Simulation summary

Compound  Symmetry  System  Theory  Remark  Substitution energy E_sub [eV]
rock-salt ZrN  -  C(N), 1 in 16  DFT-PBE  doubtful: it includes the strain energy of another functional's geometry  1.40
B20 PtAl  P2_13, cubic  Zn(Al), 1 in 16  DFT-PBE  -  1.22
PtCoO2 delafossite  -  Ga(Co), 1 in 7  DFT-PBE  -  -1.30
tungsten oxide WO3  P-42_1m, tetragonal  F(O) (next to 1 W), 1 in 24  r2SCAN+rVV10  doubtful: it includes the strain energy of another functional's geometry  -0.79
HfZrCN  R3m, rhombohedral  P(N) (next to 6 Hf), 1 in 8  PET-OMat-S (machine-learned potential)  -  2.85
InGa3P4  R3m  Sb substituting for P (site 2 of 4), 1 in 16  DFT-PBE  -  0.89
BaLaCuBO5  P4bm, tetragonal  Ag(Cu), 1 in 4  DFT-PBE  doubtful: it includes the strain energy of another functional's geometry  1.19
indium scandium aluminum oxide In2ScAlO6  P-6m2, hexagonal  Cl(O) (next to 1 Al), 1 in 18  SevenNet-0+D3(BJ) (machine-learned potential)  -  3.29
cobalt nickel silicide CoNiSi4  R-3m, rhombohedral  Sn(Si) (10-fold site), 1 in 16  LAK  doubtful: it includes the strain energy of another functional's geometry  1.95
NaLi6Sc  R-3m  Zn substituting for Li (next to 4 Li, 1 Na and 3 Sc), 1 in 24  DFT-PBEsol  -  -0.82
osmium ruthenium boride OsRu3B8  Amm2, orthorhombic  Mn(Ru) (site 2 of 2), 1 in 9  DFT (LDA)  -  -0.46
aluminum nitride AlN  Fm-3m, cubic  Mg(Al), 1 in 16  DFT-PBE  doubtful: it includes the strain energy of another functional's geometry  2.29